Within LAK on r²SCAN geometries, an O atom (bonded to 1 In, 1 Ga and 1 Zn; 3.29 Å from the defect) at an O vacancy (charge +2; the missing O was bonded to 1 In and 2 Zn; nearest metals In at 2.3 Å, Zn at 2.6 Å, Zn at 2.9 Å, Zn at 2.9 Å and Zn at 3.1 Å) in amorphous In-Ga-Zn oxide (In:Ga:Zn = 1:3:6) (remark: such values missed their lab check; a learned potential made the glass) is found to have a C_Q(¹⁷O) of 5.20 MHz.
delta-AuSn was studied in r²SCAN + Boltzmann transport (remark: this method missed its lab check), where its electron-phonon resistivity at 295 K along [100] equals 10.6 μΩ-cm, its phonon-limited electrical resistivity along c at 295 K equals 14.7 μΩ-cm and its orientationally averaged phonon-limited resistivity at 295 K equals 11.7 μΩ-cm.
The complex formed by substitutional C on the Si site and interstitial H in quartz (SiO$_{2}$) (P3$_{2}$21, no. 154) (in the q = -1 charge state) was studied in DFT-r2SCAN, where its average Bader charge of 2 O atoms 4.5 Å from the defect center equals -1.62 e and its Q_Si (Bader, single atom at r = 5.9 Å from the defect centre) equals 3.23 e.
an O vacancy with added 2 H near the interface of HfO2/SiO2 on Si0.75Ge0.25(001) strained to Si (0.1 Å into the amorphous SiO2 from interface 1, the upper (001) face of Si0.75Ge0.25 against SiO2) was studied in TASK (remark: one site in one model; a metastable level in HSE06; the passivant doesn't stay bonded at the defect; its depth differs with its charge; the same calculation in HSE06 missed its lab check), where its (+2/+1) charge transition level above the VBM of Si$_{0.75}$Ge$_{0.25}$ equals 0.01 eV.